Simulation summary

When rhombohedral ordered Sn0.5Ge0.5Se [R-3m] (+1.5% uniaxial strain along [1-100]) is calculated with WC, the calculated bandgap energy is 0.00 eV.
We ran vdW-DF-C09 on monoclinic Mg10GaBi [C2] and found that its calculated bandgap energy is 0.00 eV.
When hexagonal Mg2In2O5 [P6_3/mmc] is calculated with rSCAN (remark: doubtful), the harmonic mean of the directional hole effective masses is 3.602 m0.
When trigonal SnW2MoS8 [P3m1] is calculated with GFN1-xTB (tight binding) (remark: doubtful: it relaxed to a cell whose proportions differ from the given one's by over 8%), the atomic volume is 17.1 Å3/atom.
When cubic RuCoNi2 [F-43m] is calculated with AM05, the magnetic moment is 0.88 μB/atom.
When La2TiCrCo15 [R3m] is calculated with DFT (PBE), the magnetic moment is 0.86 μB/atom.
When rhombohedral ZrTi4Nb3N8 [R3m] (at 10 GPa) is calculated with PET-OMAD-S (machine-learned potential), the atomic volume is 9.7 Å3/atom.
We ran DFT (PBEsol) on trigonal GeHfO4 [P321] (remark: doubtful) and found that its harmonic mean of the directional hole effective masses is 3.534 m0.